compound  symmetry  system  functional  remark  effective mass of electrons [m_e]
GeH4  I-43m  -  GLLB-SC  -  6.05
CoAsO4  P2/m, no. 10  -  mBEEF  -  1.10
MgCu2SiS4  I-42m  -  HSE06  -  0.26
K4Au2PBi  Amm2, no. 38  uniaxial ε_[100] = +2%, ε⊥ = 0  LAK  -  0.46
SnSeO5  C2/c, no. 15  at p = 3 GPa  PBEsol  -  0.45
C3H12GaN  R3m, no. 160  at p = 8 GPa  r2SCAN+D4  doubtful  1.54
KCdCO3Cl  P-6m2, no. 187  -  SCAN  -  0.36
NaInGeS4  I-4, no. 82  -  PBEsol  -  0.36
double perovskite Ba2YSbO6  Fm-3m  -  r²SCAN  -  0.43
Sr2MgSe3  Immm, no. 71  -  WC  -  0.18
Pb2Hg4SSe5  P3m1  -  SOGGA11  -  0.16
C8H18N2Se4  C2/m, no. 12  -  rVV10  -  1.42
C14H12N2O4  P-1, no. 2  at p = 1.5 GPa  LDA  doubtful: it relaxed to a cell whose proportions differ from the given one's by over 8%  3.35
Y2TeO6  I-42m, no. 121  -  LDA  -  0.60
Rb2GeBr2I2  I4/mmm  -2% biaxial strain in the (001) plane  r²SCAN  -  0.17
C18H12N4  P-1, no. 2  at p = 2 GPa  r2SCAN+rVV10  -  0.72
ScAlCl6  -  sheet, +3% biaxial strain in its plane  r²SCAN  -  1.94
Ra2SH2  I4/mmm  -  LDA  -  0.32
Ag2HgSnS2Te2  Aem2, no. 39  -  r²SCAN  doubtful: the gap is so narrow that the bands may be inverted  0.05
Rb2Li2HfTe4  C2/m  -  PBEsol  doubtful  0.27
Sr6N2BiSb  Fm-3m, no. 225  -  mBJ  -  0.27
C14H12Cl6Si2  P-1, no. 2  biaxially strained by +1% in the (001) plane  r2SCAN+D3(BJ)  doubtful  2.39
C6H6N2O2Te  P-1  at 1 GPa  rVV10  -  2.11
C18H4F4N4S4  P-1, no. 2  -  r2SCAN+D3(BJ)  doubtful  2.33